{"formula": "non-crystalline In-Zn oxide of metal composition In:Zn = 5:1", "case": "O atom (of a hydroxyl; neighbours In at 2.26 Å (which has 6 O), In at 2.32 Å (5 O), In at 2.41 Å (6 O); H at 0.990 Å; 0.99 Å from the defect) at interstitial H (charge +1; as a hydroxyl; nearest metals In at 2.6 Å, In at 2.7 Å, In at 2.9 Å, In at 3.0 Å and In at 3.2 Å), 1 eV smearing, energy calibration from the experimental ZnO peak position", "xc": "LAK with a full core hole on r²SCAN geometries", "remark": "such values missed their lab check; a learned potential made the glass", "rising-edge energy at 0.25 Mb in the O K-edge absorption spectrum [eV]": 532.96, "E_centroid (O K-edge XAS, 528–548 eV) [eV]": 539.03, "O K-edge XANES peak energy (peak 1 of 3) [eV]": 534.9, "energy position of oxygen K-edge XANES peak 2 of 3 [eV]": 536.5, "O K-edge absorption peak energy (3rd of 3 peaks) [eV]": 539.2}
{"formula": "ZnSe", "case": "Se-on-Zn antisite, N↑ − N↓ equivalent to 0 μB at q = 0 and 1 μB at q = -1", "xc": "HSE06 hybrid DFT", "remark": "from an extrapolated curve; such values missed their lab check", "reorganization energy in charge state -1, from the optimized geometry of charge state 0 [eV]": 1.05}
{"formula": "single Cl atom inserted into amorphous TiN", "case": "in one cell, at the highest saddle of the easiest endless path, with nearby atoms Ti 2.34, Ti 2.39, Ti 2.44, N 2.55, N 2.60, Ti 2.62, N 2.68, Ti 2.97 Å away, without zero-point energy", "xc": "RPBE on rescaled r²SCAN geometries", "remark": "not checked against measurements; one hop may have a higher saddle; an unconverged hop may be higher; for H in metallic glasses such barriers are mostly above the measured ones; a learned potential made the glass", "energy barrier to permeation per permeating atom measured from gas-phase Cl2 [eV]": 2.40}
{"formula": "WF6 adsorbed on Si-terminated tetragonal WSi2(112) precovered with 18.5 W per nm²", "case": "1.24 nm² cell", "xc": "r²SCAN+rVV10//rev-vdW-DF2", "remark": "the same calculation in rev-vdW-DF2 missed its lab check on clean surfaces; an adsorbed state may be short-lived; it may split as it lands; the layer is metastable; it binds differently on the clean surface", "change in adsorbate binding energy from the clean surface (positive = weakened, negative = strengthened) [eV]": -4.23}
{"formula": "HI* → H* + I* on CH2CHCHCH2-precovered Mo(110) (1.8 CH2CHCHCH2/nm²)", "case": "supercell area of 1.12 nm²", "xc": "harmonic transition-state theory on RPBE//rev-vdW-DF2", "remark": "the layer has a lower arrangement that the search missed; the saddle is mainly another motion than the bond's breaking", "log10 k_f(200 °C) in s⁻¹": 11.5, "log10 k_f(300 °C) in s⁻¹": 11.7, "log10 k_f(400 °C) in s⁻¹": 11.8, "log₁₀(k_−1/s⁻¹), reverse step, per site with θ = 1 for each reacting adsorbate, T = 300 °C": -9.8}
{"formula": "reaction Ir(CH2CHCHCH2)(Cp)* → Ir(CH2CHCHCH2)* + (Cp)* on Ir(211) precovered with 1.6 (Cp) per nm²", "case": "supercell area of 1.82 nm²", "xc": "rev-vdW-DF2", "remark": "this method missed its lab check on clean surfaces' barriers; the barrier may be too high, as the path starts above the reactants' lowest state; DFT didn't follow the whole path", "activation energy from the adsorbed reactant [eV]": 1.55, "TS energy vs. gas-phase reactant [eV]": -2.26}
{"formula": "monolayer of NbOI2-type TaOFCl (Cl and F on alternate bridges, with the metals paired across Cl)", "case": "structural relaxation initialized in a polar state", "xc": "DFT-LDA", "remark": "the same calculation in r2SCAN+rVV10 missed its lab check; it has no polar well", "metal off-center displacement along the metal–oxygen chain axis [Å]": 0.000}
{"formula": "F on O's site in amorphous In-Ga-Zn oxide (In:Ga:Zn = 1:4:1)", "case": "at an O site originally bonded to Ga at 1.82 Å, Ga at 2.03 Å, Ga at 2.18 Å, In at 2.34 Å, Fermi level at the conduction band minimum, against ½F2 and ½O2", "xc": "HSE06 (relaxed in HSE06)", "remark": "a learned potential made the glass; not checked against measurements; one site in one model", "formation energy at charge +1 [eV]": -0.11, "formation energy at charge -1 [eV]": 0.28}
{"formula": "the gas-phase dissociative ionization e⁻ + Ti(NMe2)(OH)2 → Ti(OH)2 + NMe2⁺ (rearranged) + 2 e⁻", "xc": "CCSD(T)//ωB97X-D3(BJ)", "remark": "not checked against measurements", "thermochemical reaction threshold ΔE(0 K) [eV]": 9.48}
{"formula": "O vacancy with added 2 H near the interface of SiO2 on the polar faces of 4H-SiC", "case": "depth 5.0 Å in a-SiO2 from interface 1, on Si-face 4H-SiC (0001)", "xc": "HSE06 hybrid DFT", "remark": "one site in one model; a metastable level; the passivant doesn't stay bonded at the defect; this method missed its lab check", "E_t − E_v (+2/+1), 4H-SiC [eV]": 1.93}
{"formula": "a 4-atom Fe cluster on bare β-Si3N4(0001)", "case": "lowest form found, unreacted with the surface", "xc": "DFT (PBEsol)", "remark": "the same calculation in r2SCAN+rVV10 missed its lab check; an atom lies within the surface; the surface is metastable, as it has a lower form", "energy released per atom when isolated adatoms aggregate into the cluster (positive if exothermic) [eV]": 0.03, "formation energy per atom relative to the bulk metal [eV]": 0.48, "average binding energy per atom of the supported cluster, free-atom reference (positive = bound) [eV]": 5.18, "energy cost of dividing into two surface-bound clusters with 2 and 2 atoms [eV]": 0.62}
{"formula": "V_O–F complex near the Si(001)/Si4O5N2 interface", "case": "4.7 Å from interface 1 on the amorphous Si4O5N2 side", "xc": "r2SCAN meta-GGA", "remark": "one site in one model; its depth differs with its charge; the same calculation in HSE06 missed its lab check", "+1/0 trap level above the silicon valence band edge [eV]": 0.24}
{"formula": "V_N–O complex near the Si(001)/Si3N4 interface", "case": "0.3 Å from interface 1 on the amorphous Si3N4 side", "xc": "HSE06 hybrid DFT", "remark": "one site in one model; one charge is only metastable; the defect moves or rebonds away from this site; includes a wider rearrangement of the stack; this method missed its lab check", "0/-1 trap level above the silicon valence band edge [eV]": 2.26}
{"formula": "bare Rh(111)", "case": "ordered monolayer of the alkyne C12H5F17 (R-C≡CH → RCC* + ½ H2, R = 1H,1H,2H,2H-perfluorodecyl)", "xc": "r²SCAN+rVV10 on rev-vdW-DF2 geometries", "remark": "this kind of calculation missed its lab check", "optimal packing density among 2.3, 2.68 and 3.22 (lowest energy per molecule) [molecules/nm²]": 2.68}
{"formula": "amorphous In-Ga-Zn oxide (In:Ga:Zn = 5:1:6)", "case": "Zn atom (bonded to 4 O; 3.80 Å from the defect) at an O vacancy holding one H (charge -1; as H on metal; the missing O was bonded to 4 In; nearest metals In at 1.5 Å, In at 2.1 Å, In at 2.2 Å, In at 2.5 Å and Zn at 3.7 Å)", "xc": "LAK on r²SCAN geometries", "remark": "such values missed their lab check; a learned potential made the glass; it may ionize in a larger cell; metals trap two of the electrons, and in HSE06 such forms are almost never as stable as charge +1", "⁶⁷Zn NQCC (C_Q) [MHz]": 13.9}
{"formula": "Ge", "case": "Ni on a lattice site, N_defect = 1E+20 cm-3, zero defect charge", "xc": "PBEsol (partly with r²SCAN force constants) + T-matrix and Boltzmann transport", "remark": "the same calculation in r2SCAN missed its lab check; rough, as its electronic state depends on the k-points; the host's gap nearly or wholly closes in this functional; rough, as an atom is too loosely held to be harmonic; the force constants are rough", "suppression of the phonon thermal conductivity at 300 K [%]": 67, "1/κ_defective − 1/κ_pristine at 300 K [m K/kW]": 41}
{"formula": "P21/c monoclinic phase of ZrO2 with Ga dopants on 9.38% of cation sites and V co-dopants on 9.38%", "case": "no applied stress, one SQS realization with cell contents Zr26Ga3V3O64", "xc": "DFT-LDA", "⟨ε^S⟩, static relative permittivity": 22.3, "smallest principal static relative permittivity, strain-clamped": 17.4, "intermediate principal static dielectric constant (strain-clamped)": 23.7, "maximum principal value of the clamped static dielectric tensor (constant strain)": 25.8}
{"formula": "Ni adlayer on the Al-terminated NiAl(100) surface", "case": "supercell area of 1.0 nm²", "xc": "rev-vdW-DF2", "work function at a coverage of 1.0 per nm² [eV]": 4.38, "Bader net charge per adsorbed species (mean) at 1.0/nm² [e]": -1.74, "work function at a coverage of 10.0 per nm² [eV]": 4.94, "Bader net charge per adsorbed species (mean) at 10.0/nm² [e]": -1.12, "work function at a coverage of 12.1 per nm² [eV]": 4.96, "Bader net charge per adsorbed species (mean) at 12.1/nm² [e]": -1.04}
{"formula": "amorphous In-Ga-Zn oxide (In:Ga:Zn = 1:3:2)", "case": "In atom (with a share of the trapped electrons; neighbours O at 2.09, 2.11 and 2.25 Å; nearest metal Zn at 2.56 Å; 2.18 Å from the defect) at an O vacancy holding one H (charge -1; as H on metal; the missing O was bonded to 2 In, 1 Ga and 1 Zn; nearest metals Ga at 2.1 Å, In at 2.2 Å, Zn at 2.2 Å, In at 2.4 Å and Zn at 3.2 Å)", "xc": "HSE06 on r²SCAN geometries", "remark": "such values missed their lab check, which had only other elements; a learned potential made the glass; it may ionize in a larger cell; metals trap two of the electrons, and in HSE06 such forms are almost never as stable as charge +1", "¹¹⁵In quadrupolar coupling constant C_Q [MHz]": -375, "η (EFG)": 0.73}
{"formula": "otherwise H-covered Ge(001)-2×1", "case": "reaction SiH3Cl(g) → SiH2Cl* + H* (dissociative adsorption; SiH2Cl goes to the Ge atom and H to the Sn atom) at the two atoms of one dimer (bare Ge and bare Sn), 2.56 nm² cell", "xc": "transition-state theory on HSE06-D3(BJ)//r²SCAN+rVV10", "remark": "r2SCAN+rVV10 missed its lab check on barriers", "common logarithm of the barrier-crossing frequency per free site, in s⁻¹, from the gas at 1 Torr and 300 °C": -1.4, "common logarithm of the barrier-crossing frequency per free site, in s⁻¹, from the gas at 1 Torr and 400 °C": -0.9, "common logarithm of the barrier-crossing frequency per free site, in s⁻¹, from the gas at 1 Torr and 500 °C": -0.6, "log10 of the rate constant in s⁻¹ from the adsorbed state at 300 °C": 4.1, "log10 of the rate constant in s⁻¹ from the adsorbed state at 400 °C": 5.2, "log10 of the rate constant in s⁻¹ from the adsorbed state at 500 °C": 6.1}
{"formula": "monoclinic HfO2", "sg": "P21/c", "case": "W on Hf's site next to a vacancy of O, charge +1, spin 1/2, on the O site with 4 Hf at a mean 2.20 Å, about C1 symmetry, nucleus: Hf with 6 O at 2.03 to 2.25 Å, 3.38 Å from the atom with the most spin", "xc": "HSE06 hybrid DFT", "remark": "hardly checked against measurements for such a metal; the isotropic part lacks core polarization", "¹⁷⁷Hf Fermi contact hyperfine interaction [MHz]": -8.76, "axial part (A∥ − A_iso)/2 of the ¹⁷⁷Hf hyperfine tensor [MHz]": -1.30}
{"formula": "ferroelectric Pca2_1 HfO2(111) film sandwiched between Ru(0001) electrodes under short-circuit conditions", "case": "6 cation planes thick, hcp Ru strained to fit the film, abrupt single-domain model, polarization counted from cubic fluorite, with 1/2 H added for each outermost cation at its top interface, polarized toward the top interface, at the interface that the polarization points toward", "xc": "r²SCAN+rVV10", "remark": "not checked against measurements", "density of atomic contacts across the interface between film-side H and electrode-side Ru [per nm²]": 4.5, "smallest interatomic separation between film-side H and electrode-side Ru [Å]": 1.66, "average H–Ru contact length (H in the film, Ru in the electrode) [Å]": 1.67, "density of atomic contacts across the interface between film-side O and electrode-side Ru [per nm²]": 6.7, "smallest interatomic separation between film-side O and electrode-side Ru [Å]": 2.07, "average O–Ru contact length (O in the film, Ru in the electrode) [Å]": 2.14}
{"formula": "the reactant complex of the gas-phase protolysis Ta(OH)Br4 + H2O → Ta(OH)2Br3 + HBr", "case": "singlet", "xc": "ωB97X-D3(BJ)", "Ta-Br bond length (bond that breaks during the reaction) [Å]": 2.49, "Mayer bond order of the Ta–Br bond broken in the reaction": 1.04, "H-O bond length (bond that breaks during the reaction) [Å]": 0.97, "Mayer bond order of the H–O bond broken in the reaction": 0.94, "tantalum–oxygen distance for the bond that the reaction forms [Å]": 2.29, "Mayer bond order for the tantalum–oxygen bond established in the course of the reaction": 0.41}
{"formula": "reaction Al(C2H5)2(dmap)* → Al(C2H5)(dmap)* + C2H5* on Al-terminated θ-CuAl2(001)", "case": "dmap: 1-dimethylamino-2-propoxide", "xc": "harmonic transition-state theory on rev-vdW-DF2", "remark": "this method missed its lab check on barriers", "log10 k_f(200 °C) in s⁻¹": 7.4, "log10 k_f(300 °C) in s⁻¹": 8.3, "log10 k_f(400 °C) in s⁻¹": 9.0, "log₁₀(k_−1/s⁻¹), reverse step, per site with θ = 1 for each reacting adsorbate, T = 300 °C": 6.3, "log10 of the reactive sticking probability at 300 °C": 0.0}
{"formula": "bilayer of GaSe-type GaInS2 (S-In-Ga-S from the bottom) on SnSe2 sliding from AbC AccA to AbC BaaB stacking", "case": "stacking listed bottom to top, anions in uppercase, layers strained to a common in-plane lattice constant", "xc": "optB86b-vdW", "remark": "not checked against measurements; sensitive to the choice of valence shells", "interlayer binding energy (in AbC AccA stacking) [meV/Å²]": 19.47, "ΔE_s per unit cell, starting from AbC AccA stacking [meV per unit cell]": 17.39, "energy barrier per interface area for sliding out of AbC AccA stacking [meV Å⁻²]": 1.410, "activation energy for interlayer sliding from AbC BaaB stacking [meV per unit cell]": 12.21, "maximum interlayer shear stress for sliding out of AbC AccA stacking [MPa]": 295}
{"formula": "gas-phase dissociation Co(CO)(NO)(py) → Co(NO)(py) + CO", "case": "py: pyridine", "xc": "PBE0-D3(BJ)//ωB97X-D3(BJ)", "remark": "not checked against measurements; the double hybrid and the other functionals disagree", "bond cleavage energy at 0 K [eV]": 1.37}
{"formula": "non-crystalline In-Zn oxide of metal composition In:Zn = 1:2", "case": "Zn atom (neighbours O at 1.95, 1.97 and 2.04 Å; H at 1.71 Å; nearest metal Zn at 2.89 Å; 1.71 Å from the defect) at an O vacancy holding one H (charge -1; as H on metal; the missing O was bonded to 2 In and 2 Zn; nearest metals Zn at 1.9 Å, In at 2.1 Å, In at 2.3 Å, Zn at 2.7 Å and Zn at 3.2 Å)", "xc": "LAK ΔSCF on r²SCAN geometries", "remark": "not checked against measurements; a learned potential made the glass; it may ionize in a larger cell; metals trap two of the electrons, and in HSE06 such forms are almost never as stable as charge +1; without the cell's charged background, about 0.2 eV higher per unit of positive charge", "Zn 2p BE shift vs. mean Zn BE of the defect-free film [eV]": 0.42}
{"formula": "N at the coincidence interface of Cu(111) with N-terminated wurtzite AlN(000-1)", "case": "area per solute 0.72 nm², supercell with 13:9 surface cells, rotation angle 13.9°, in-plane strains in AlN of -2.2% and -2.2%", "xc": "DFT (PBEsol)", "remark": "the same calculation in r2SCAN missed its lab check; an idealized interface, with no sites tried inside the AlN; the cell's two interfaces act on each other across the thin layer; the fracture surfaces are metastable; the conductor would break within itself first; includes a transfer of charge that parted faces wouldn't have", "Rice-Wang strengthening energy per solute atom (positive = strengthening, negative = embrittling), solute remaining on the AlN surface [eV]": -2.17}
{"formula": "Si(111), with one H on each top Si atom", "case": "etch step (*Si)3Si(CH3) + H2O(g) → (*Si)2Si(CH3)(OH) + *SiH (H2O breaking the Si-Si back bond), 1.15 nm² cell", "xc": "transition-state theory on RPBE//r²SCAN+rVV10", "remark": "r2SCAN+rVV10 missed its lab check on barriers", "log10 of the elementary-step rate per free surface site in s⁻¹ from the gas at p = 1 Torr and T = 25 °C": -38.8, "log10 of the elementary-step rate per free surface site in s⁻¹ from the gas at p = 1 Torr and T = 250 °C": -21.3, "log10 of the elementary-step rate per free surface site in s⁻¹ from the gas at p = 1 Torr and T = 600 °C": -11.9}
{"formula": "OH-terminated α-cristobalite SiO2(101) bearing 4.9 single Si–OH groups per square nanometer", "case": "C atom (in a molecule with no bond to the surface; bonded to 3 H and N; one of 4 alike) of intact adsorbed Zr(NEtMe)4, surface coverage 0.61 nm⁻²", "xc": "PBEsol ΔSCF on r²SCAN+rVV10 geometries", "remark": "not checked against measurements; at best metastable, as a reacted form is lower", "carbon 1s core-level binding-energy shift relative to gas-phase TEMAZ C bonded to 3 H and N, averaged over 4 atoms [eV]": 0.07}
{"formula": "gas-phase ligand exchange Al(CH3)2Cl + Si(CH3)3(N(CH3)2) → Al(N(CH3)2)(CH3)Cl + Si(CH3)4", "xc": "ωB97M-V//ωB97X-D3(BJ)", "transmission coefficient κ (Eckart tunneling, highest TS, 100 °C)": 1, "transmission coefficient κ (Eckart tunneling, highest TS, 200 °C)": 1, "transmission coefficient κ (Eckart tunneling, highest TS, 300 °C)": 1, "transmission coefficient κ (Eckart tunneling, highest TS, 400 °C)": 1}
{"formula": "elementary step SiCl4* → SiCl3* + Cl* on the Si-terminated (111) surface of NiSi2 at a preadsorbed Si coverage of 15.6 nm⁻²", "case": "supercell area of 1.15 nm²", "xc": "harmonic transition-state theory on r²SCAN+rVV10//rev-vdW-DF2", "remark": "the same calculation in rev-vdW-DF2 missed its lab check on clean surfaces' barriers; may be too fast, as any rise to the separated fragments isn't counted", "log10 k_f(200 °C) in s⁻¹": 5.4, "log10 k_f(300 °C) in s⁻¹": 6.6, "log10 k_f(400 °C) in s⁻¹": 7.5, "log10 of the reactive sticking probability at 300 °C": -6.2}